DFT results

ordered GeS0.5Te0.5 in R3m (+1% biaxial strain in the (0001) plane) was studied in rev-vdW-DF2, where its volume per atom equals 24 Å3/atom.
gamma-molybdenum monocarbide in P-6m2 was studied in PET-MAD-S 1.6 (machine-learned potential), where its volume per atom equals 10 Å3/atom.